Computed values

Compound & Space group & Case & Functional & Nuclear quadrupole coupling constant of ¹¹B [MHz] & Voronoi spin population of the atom [electrons] \\
\hline
h-boron nitride & P6_3/mmc & defect pair of C at the B position and Si at the B position, at the measured lattice, charge +1, spin 1/2, about C1 symmetry, nucleus: B with 3 N at 1.41 to 1.51 Å, 2.62 Å from the atom with the most spin & r2SCAN on HSE06 geometries & 3.55 & 0.004 \\